crystal  case  functional  remark  vacuum level step across the film (positive-polarization side minus negative-polarization side) [eV]
5-cation-layer free-standing R3 HfO2(111) slab  indexed on a 5.1 × 5.1 × 5.1 Å cell, with 2 H2O taken up on each face per 44 Å² cell, faces named by its polarization as cut  PBEsol on r2SCAN+rVV10 geometries  not checked against measurements; the film left that phase as it relaxed, and what it became depends on the search; sensitive to the arrangement of H  0.00
free-standing (001) slab of polar orthorhombic (Pca21) ZrO2 with 2 cation layers  polar axis c, with 2 H2O taken up on each face per 27 Å² cell, faces named by its polarization as cut  LDA on r2SCAN+rVV10 geometries  not checked against measurements; the film left that phase as it relaxed, and what it became depends on the search; sensitive to the arrangement of H  0.00